Calculated properties

4H-SiC, fluorine-on-carbon substitution, 4H, C(h) site, q = +1, F off-site after relaxation
functional: PBEsol (partly with r²SCAN force constants) + T-matrix
remark: not checked against measurements; the defect's scattering is probably a little low; a weak resonance can come from the cell's size; from a small supercell, whose images affect the defect strongly; rough, as an atom is too loosely held to be harmonic
resonance frequency for phonon scattering: 3.4 THz